Relaxed structures from a DFT study of interstitial O near the interface of Hf0.5Zr0.5O2/SiO2 on Si(001)

They can include metastable forms and reference structures, such as a clean host or a free molecule. Learned potentials proposed many of the starting structures, and made any amorphous part.

A periodic cell (H8Hf34O261Si244Zr32, charge -2), relaxed in HSE06:
579
Lattice="10.8885 10.8885 0 -10.8885 10.8885 0 1.0861 -0.355 38.0228" pbc="T T T"
O -2.523 8.178 0.245
O -8.029 13.607 0.188
O 2.875 13.628 0.18
Si -1.367 9.321 0.257
Si -6.859 14.738 0.294
Si 4.019 14.787 0.278
Si 1.98 17.932 0.338
O -2.569 19.001 0.261
Si -1.444 20.172 0.291
Si 1.625 1.682 0.42
Si 2.035 7.056 0.391
Si -6.776 9.362 0.401
Si 4.126 9.408 0.443
Si 1.6 12.646 0.414
Si -3.591 6.984 0.51
Si -3.689 17.858 0.512
Si -1.674 3.569 0.64
Si -3.363 12.703 0.615
Si 7.503 12.717 0.581
Si -1.694 14.481 0.631
Si 0.274 8.167 1.55
Si 0.247 19.048 1.542
Si -8.025 10.92 1.631
Si 2.843 10.97 1.619
Si 3.04 5.458 1.737
Si -5.223 8.182 1.716
Si -2.372 10.924 1.733
Si 8.466 10.925 1.725
Si -5.209 13.682 1.677
Si 5.676 13.718 1.656
Si 3.014 16.374 1.719
Si -2.516 5.396 1.831
Si 5.642 8.199 1.766
Si -2.571 16.282 1.819
Si 0.131 2.731 1.859
Si 0.116 13.669 1.869
Si -1.055 6.813 3.014
Si -9.348 9.53 3
Si -3.834 9.571 3.031
Si 1.556 9.552 2.999
Si -6.596 12.262 2.985
Si 4.286 12.297 2.973
Si -1.092 17.697 3
Si 1.575 4.146 3.072
Si -6.53 6.812 3.111
Si 4.353 6.804 3.14
Si 7.036 9.582 3.061
Si 1.569 15.065 3.077
Si -1.099 1.291 3.199
Si -3.942 4.13 3.16
Si -1.082 12.2 3.209
Si -3.954 15.005 3.174
Si -2.527 2.72 4.437
Si 0.243 5.49 4.448
Si -7.957 8.196 4.383
Si -2.464 8.174 4.369
Si 2.927 8.203 4.39
Si -5.233 10.914 4.382
Si 5.634 10.936 4.384
Si -7.941 13.624 4.383
Si -2.526 13.608 4.447
Si 2.94 13.644 4.378
Si 0.22 16.391 4.445
Si -2.473 19.064 4.375
Si -5.233 5.484 4.531
Si -10.621 10.835 4.496
Si 0.28 10.847 4.497
Si -5.232 16.365 4.549
Si -1.142 4.102 5.771
Si 4.267 4.084 5.807
Si -3.817 6.847 5.799
Si 1.591 6.854 5.784
Si -6.586 9.55 5.758
Si -1.133 9.509 5.792
Si 4.297 9.558 5.762
Si -9.272 12.262 5.786
Si -3.888 12.255 5.781
Si 1.623 12.272 5.789
Si 6.993 12.263 5.778
Si -1.144 14.993 5.779
Si 4.267 14.983 5.798
Si -3.818 17.735 5.81
Si 1.585 17.741 5.779
Si -1.139 20.39 5.8
Si 0.226 2.736 7.127
Si 2.931 5.482 7.137
Si -5.211 8.2 7.135
Si 5.673 8.204 7.137
Si -2.503 10.896 7.114
Si 8.374 10.894 7.11
Si -5.233 13.622 7.141
Si 0.227 13.626 7.132
Si 5.647 13.628 7.135
Si 2.924 16.368 7.134
Si -2.485 5.459 7.16
Si 0.222 8.168 7.161
Si -7.922 10.912 7.157
Si 2.963 10.916 7.161
Si -2.483 16.347 7.169
Si 0.222 19.051 7.165
Si -1.162 1.371 8.468
Si -3.88 4.091 8.489
Si 1.574 4.127 8.481
Si -6.579 6.817 8.486
Si -1.131 6.819 8.528
Si 4.312 6.821 8.493
Si -9.302 9.534 8.494
Si 1.583 9.54 8.499
Si -3.84 9.555 8.494
Si 7.037 9.557 8.5
Si -6.559 12.273 8.521
Si -1.157 12.262 8.479
Si 4.325 12.276 8.521
Si -3.873 14.978 8.502
Si 1.575 15.009 8.488
Si -1.13 17.701 8.539
Si 2.968 2.8 9.825
Si 0.182 10.88 9.832
Si 11.068 10.874 9.817
Si 8.353 13.603 9.844
Si 2.964 13.677 9.837
Si -5.229 5.453 9.857
Si 0.222 5.455 9.875
Si 5.665 5.456 9.864
Si -7.922 8.186 9.856
Si -2.505 8.186 9.874
Si 2.965 8.192 9.859
Si 8.375 8.184 9.874
Si -5.171 10.919 9.861
Si 5.701 10.921 9.867
Si -2.523 13.608 9.863
Si 0.225 16.333 9.885
Si 1.574 1.392 11.048
Si 1.573 12.278 11.081
Si -1.198 4.099 11.173
Si -3.883 6.822 11.209
Si 1.596 6.83 11.213
Si 7.002 6.826 11.225
Si -6.505 9.536 11.184
Si 4.365 9.545 11.203
Si -1.185 14.985 11.208
Si 1.6 17.711 11.213
Si 4.328 4.116 11.268
Si -1.17 9.547 11.265
Si 9.714 9.546 11.253
Si -3.849 12.254 11.287
Si 7.033 12.255 11.28
Si 4.328 14.998 11.266
Si 0.174 2.665 12.396
Si -7.889 10.995 12.359
Si 2.976 10.982 12.411
Si 0.191 13.553 12.449
Si -2.537 5.469 12.565
Si 2.974 5.526 12.601
Si -5.183 8.18 12.626
Si 0.232 8.181 12.577
Si 5.692 8.19 12.638
Si -2.533 16.368 12.585
Si 2.978 16.405 12.603
Si 0.227 19.067 12.561
Si -2.546 10.857 12.699
Si 8.334 10.854 12.685
Si -5.202 13.627 12.655
Si 5.687 13.626 12.657
Si 1.528 4.044 13.673
Si -9.192 9.621 13.67
Si 1.548 14.945 13.727
Si 1.676 9.61 13.752
Si -1.148 6.822 13.922
Si -6.606 12.21 13.92
Si -1.093 12.216 13.934
Si 4.287 12.217 13.933
Si 9.788 12.23 13.89
Si -1.142 17.729 13.946
Si -3.859 4.129 14.018
Si -6.606 6.908 14.036
Si -3.866 15.017 14.021
Si 4.256 6.934 14.052
Si -3.871 9.482 14.15
Si 7.018 9.489 14.156
Si 2.607 2.524 15.042
Si 0.058 5.181 15.047
Si 0.568 0.187 15.076
Si -7.604 8.764 15.148
Si 2.635 13.418 15.09
Si 0.052 16.082 15.078
Si -2.152 2.97 15.185
Si 3.291 8.796 15.232
Si -5.792 10.399 15.212
Si 5.112 10.417 15.229
Si 0.568 11.077 15.174
Si -2.159 13.86 15.194
Si -5.011 5.759 15.331
Si 5.861 5.774 15.305
Si -2.629 7.85 15.469
Si 8.252 7.862 15.495
O 1.561 1.385 15.58
O -1.033 4.086 15.644
O 1.57 12.29 15.588
O 7.072 6.773 15.739
O -1.049 14.985 15.654
O -3.812 6.773 15.767
H 0.856 5.8 16.127
H 0.818 16.701 16.179
O 3.016 3.402 16.344
O 0.257 21.058 16.406
O -2.704 13.093 16.524
O 8.183 13.099 16.516
O 3.051 14.189 16.451
O 0.344 10.275 16.584
H -5.528 10.816 16.618
H 5.394 10.845 16.629
O 2.453 19.479 16.574
O 5.141 5.418 16.715
O 2.526 8.702 16.707
O 5.177 16.248 16.739
O -1.946 8.109 16.943
O -2.022 18.985 17.006
Si 1.249 20.215 17.395
Si 1.318 9.403 17.569
Si 2.597 3.426 17.909
O -4.391 14.459 17.894
O -0.807 5.947 17.977
Si -3.012 13.623 18.027
Si 7.897 13.603 18.032
Si 2.58 14.285 18
O 6.472 14.371 17.963
O -0.883 16.827 18.046
O 1.087 4.028 18.082
Si 5.337 4.667 18.125
O 1.071 14.921 18.084
Si -1.068 7.53 18.198
O 0.366 8.276 18.221
Si 5.34 15.509 18.165
Si -1.106 18.419 18.24
O 0.341 19.128 18.156
O -8.206 12.802 18.423
O -1.646 3.524 18.464
O -8.968 10.302 18.467
O -1.646 14.38 18.494
O 3.843 4.222 18.594
O 3.837 15.103 18.645
Si -0.369 4.531 18.653
O 1.99 10.296 18.732
O 2.61 12.826 18.659
Si -0.384 15.409 18.681
O -3.418 12.419 18.989
O 7.609 12.368 19
O -4.914 5.55 19.323
O 5.953 5.598 19.291
Si -8.826 11.645 19.34
O -1.844 7.746 19.621
Si 2.04 11.665 19.62
O -1.775 18.734 19.704
O 0.592 1.314 19.792
O -4.278 10.14 20.015
O 6.762 10.084 19.989
O 0.509 12.1 19.964
O -0.179 4.756 20.228
O -0.15 15.631 20.247
Si 7.639 11.429 20.308
Si -3.427 11.494 20.309
O 9.236 11.135 20.537
O -1.848 11.186 20.567
O -7.926 11.336 20.619
Si -4.486 16.121 20.814
Si -4.51 5.195 20.862
O 2.897 11.514 20.965
Si -0.368 1.059 21.051
O -3.067 4.527 21.116
Si -0.55 11.921 21.149
O -3.034 15.486 21.076
Si -1.643 7.99 21.225
Hf -4.879 8.784 21.312
Hf 6.013 8.829 21.304
Si -1.67 18.947 21.321
O -5.563 15.089 21.449
O -4.503 6.675 21.536
O 6.387 6.706 21.498
O -0.451 8.943 21.549
O 5.239 15.091 21.471
O -6.753 8.26 21.627
O 2.966 3.041 21.714
O 3.241 5.724 21.677
O 7.144 12.093 21.674
O -3.953 12.202 21.655
O 3.228 16.714 21.716
O -0.582 19.956 21.822
O -0.789 2.409 21.909
Zr -1.172 4.497 21.86
O 4.176 8.21 21.947
Zr -1.156 15.377 21.876
O -2.975 8.552 22.023
O -0.865 13.325 21.958
Si 3.861 4.287 22.098
O -1.525 6.59 22.091
O 7.836 8.598 22.082
O -1.542 17.52 22.114
O 1.594 7.707 22.158
O 1.581 18.694 22.165
O 0.524 0.392 22.254
O 2.832 14.1 22.266
Si 3.863 15.331 22.26
Si 3.064 18.191 22.349
Si 3.036 7.146 22.397
O 0.064 11.154 22.435
Hf -8.008 12.011 22.469
O 5.42 10.277 22.569
O -5.174 10.035 22.804
Hf 3.161 11.986 22.905
Zr 0.717 9.222 23.145
O 0.375 4.802 23.242
O 0.39 15.724 23.203
Zr 0.788 20.19 23.205
O 2.599 9.976 23.344
O -8.164 10.056 23.298
Zr -3.316 6.717 23.386
Zr -3.325 17.54 23.375
O -6.276 12.423 23.487
O 4.925 12.872 23.538
Hf -4.329 11.755 23.551
Hf 6.55 11.777 23.558
O 1.612 2.068 23.711
O 3.791 4.378 23.788
O -4.452 5.091 23.788
O 1.553 12.733 23.773
O -4.46 15.902 23.835
O 3.802 15.603 23.898
O -2.05 15.802 23.948
Hf -0.409 1.67 23.985
O -2.064 4.921 23.963
O 8.418 12.939 24.031
O 3.4 18.271 24.028
O 3.333 7.081 24.056
O 5.852 7.59 24.09
Zr 4.465 9.174 24.113
Hf -0.477 12.411 24.056
O -2.477 12.823 24.083
O -4.967 7.68 24.192
Hf 1.85 14.738 24.238
Hf 1.805 3.96 24.409
Zr -6.46 9.378 24.357
O 0.598 7.811 24.67
O 10.706 10.751 24.748
O 0.605 18.79 24.734
Zr -0.526 6.061 24.815
Zr -0.466 16.966 24.764
O -2.162 18.371 24.802
O -2.129 7.496 24.851
O 6.208 10.154 24.887
O -0.296 10.6 24.85
Hf 4.991 5.871 25.019
Zr 7.473 14.556 25.016
Hf 5.04 16.876 25.018
O 3.704 11.344 25.122
Zr -3.419 14.564 25.077
O -4.547 12.896 25.223
O -4.793 10.355 25.273
O 0.091 13.979 25.325
O 0.082 3.068 25.385
O -7.345 11.128 25.395
O 1.378 16.423 25.493
O 1.294 5.512 25.62
O 6.542 12.568 25.576
Zr -6.515 12.991 25.635
O 2.697 13.916 25.934
O 5.565 14.942 25.867
O 3.655 8.773 25.967
O 2.653 3.074 26.056
Hf 2.133 7.333 26.072
Zr 4.563 13.136 26.058
O -5.371 15.003 26.055
Hf 2.142 18.248 26.097
O -7.164 8.762 26.243
O -4.109 6.106 26.304
O 6.693 6.31 26.3
O 8.631 9.773 26.505
O 3.721 6.052 26.552
O -1.131 16.885 26.627
O 3.739 16.956 26.553
O -1.166 5.922 26.674
Hf 8.278 7.632 26.808
O -2.389 9.736 26.803
Hf 10.529 10.466 26.841
Zr 6.804 10.649 26.766
O -2.93 3.647 26.929
Hf -2.594 7.517 26.865
O 1.207 9.088 26.903
Hf -0.46 10.411 26.898
Zr 2.986 10.448 26.893
O 1.418 11.65 26.948
O -2.962 14.614 26.994
O 1.27 20.031 26.991
O 1.467 0.783 27.054
O -1.004 12.344 27.135
O 9.932 12.358 27.146
Zr -4.306 10.389 27.224
Zr -7.883 10.45 27.203
Hf 0.875 13.561 27.192
Hf 0.898 2.707 27.338
O 4.765 11.518 27.42
O -6.179 11.987 27.419
O -4.353 8.393 27.597
O 6.536 8.822 27.616
Zr 6.446 15.631 27.859
Zr -4.429 15.903 27.895
O 1.88 6.86 28.098
O -0.942 7.834 28.126
O 4.98 14.065 28.094
O 1.796 17.732 28.104
O -0.981 18.823 28.058
O -0.56 3.9 28.314
O 7.274 11.93 28.28
O -3.686 12.017 28.291
O -0.524 14.786 28.272
O 2.255 14.481 28.371
O 2.222 3.743 28.511
Hf 8.809 13.341 28.476
Hf -2.047 13.383 28.492
Zr 3.164 16.288 28.508
O 4.849 3.829 28.571
Zr 3.334 5.479 28.609
O -2.961 6.115 28.638
O -2.909 17.114 28.56
O 2.915 9.57 28.781
Hf -0.99 16.741 28.787
Hf -1 5.831 28.871
O 5.162 6.475 28.872
O -0.198 10.274 28.938
O 10.519 10.363 28.911
O 5.122 16.939 28.916
Zr 0.861 8.487 29.01
O -5.614 9.978 29.057
Zr 0.666 19.418 29.119
O -8.364 9.695 29.172
Zr -5.318 12.998 29.17
Zr 5.549 12.527 29.351
O 0.901 1.854 29.484
Hf -5.011 7.91 29.452
Hf 5.711 8.4 29.45
O 0.754 12.67 29.544
O -3.636 14.387 29.46
O 7.232 14.35 29.458
O 5.352 10.464 29.82
O 3.613 12.294 29.937
O -7.032 12.271 29.997
O 0.201 6.907 30.209
O 0.042 17.8 30.178
Hf 2.216 13.766 30.338
O 2.685 15.895 30.346
Hf 2.367 2.864 30.367
O -3.396 8.321 30.395
O -1.785 12.643 30.366
O 9.2 12.793 30.363
O 2.968 5.095 30.506
O 7.29 8.251 30.491
Hf -7.094 10.186 30.515
Hf 3.378 10.261 30.584
Zr 10.817 11.377 30.706
Zr -0.139 11.296 30.775
O -1.458 15.483 30.787
O -1.333 4.675 30.853
O -6.358 8.335 30.874
O 1.442 9.267 30.868
O 4.363 8.455 30.982
O 0.551 20.266 31.01
O -1.004 9.17 31.256
O -5.084 13.455 31.308
O 5.723 13.515 31.306
Zr -3.042 14.134 31.512
Zr 7.812 14.249 31.463
O 1.924 0.901 31.693
O 1.076 3.726 31.729
Si -2.513 8.736 31.661
O 1.934 11.684 31.745
O 0.892 14.544 31.711
Si 7.638 8.479 32.049
Si -0.436 15.376 32.032
Si -0.288 4.525 32.065
O -3.685 5.13 32.138
Hf 0.445 7.882 32.121
O 3.317 14.205 32.133
O 3.481 3.329 32.215
O -3.819 15.863 32.187
O 2.165 18.194 32.289
Hf 0.179 18.751 32.3
O 2.435 7.237 32.422
O 9.044 7.865 32.369
O -3.178 10.019 32.371
O 7.41 10.037 32.408
O 9.811 11.135 32.43
O -2.242 7.376 32.542
Zr 2.377 16.149 32.5
Zr 2.562 5.194 32.569
O -7.61 9.795 32.556
O -0.912 11.429 32.632
Si -6.055 13.456 32.622
Si 4.717 13.591 32.597
O 4.217 16.725 32.617
O 0.364 5.863 32.691
O 7.718 12.712 32.708
O 0.116 16.71 32.699
O -3.23 12.644 32.807
O 6.426 7.654 32.885
O 3.293 9.866 32.871
O 4.733 5.941 33.024
Hf -6.755 7.711 32.997
Hf 4.154 8.003 33.036
Si -8.085 11.284 32.987
Si 8.322 11.251 33.016
O -6.578 11.962 32.968
O 4.268 12.085 33.049
Si -3.549 6.446 33.073
O -4.727 7.525 33.138
Si -2.442 11.276 33.11
Si 2.794 11.391 33.119
O -1.032 3.645 33.232
Si 6.368 5.976 33.198
O -1.237 14.483 33.174
O 0.263 8.746 33.926
O 5.329 14.33 33.914
O -5.456 14.181 33.959
O 0.21 19.669 34.064
O -8.831 11.517 34.384
O 1.957 11.687 34.44
O 2.487 5.258 34.537
O -3.161 5.842 34.527
O 2.196 16.08 34.504
O 7.17 5.889 34.616
O 8.171 11.077 34.639
O -2.665 10.983 34.703
Si -0.948 14.337 34.815
Si -0.774 3.42 34.857
O 3.652 7.619 34.936
O 3.406 18.403 34.869
O 0.693 2.724 35.167
O 0.562 13.758 35.178
O 3.504 2.48 35.444
Si 0.035 8.257 35.44
O -2.129 13.423 35.408
O 8.839 13.485 35.384
Si 5.063 13.817 35.437
O -1.284 15.809 35.393
O -1.655 18.376 35.407
Si 2.021 1.799 35.508
O -0.895 4.887 35.529
Si 2.616 6.517 35.535
O -1.38 7.478 35.498
Si 1.935 12.886 35.532
O 3.446 13.512 35.465
Si -5.78 13.672 35.482
Si 2.372 17.325 35.497
Si -0.17 19.076 35.492
O 6.198 12.638 35.619
Si -2.418 16.966 35.581
Si -2.051 6.035 35.655
Si -3.094 12.155 35.714
Si 7.791 12.265 35.654
O -4.701 12.464 35.692
O 1.193 7.218 35.824
O 0.923 17.965 35.891
O 0.02 9.331 36.704
O -5.474 14.7 36.72
O 5.379 14.8 36.716
O -0.14 20.169 36.733
O 1.942 1.136 36.994
O 2.953 5.906 37.011
O 1.86 12.202 37.011
O 2.815 16.771 36.984
O -2.817 5.943 37.088
O -3.036 16.89 37.09
H -5.058 9.593 37.216
O -2.735 11.691 37.211
O 8.122 11.768 37.153
H -0.073 3.616 37.344
H 5.868 9.613 37.256
H -0.131 14.555 37.327
O -6.787 7.886 37.969
O 4.124 7.921 38.014
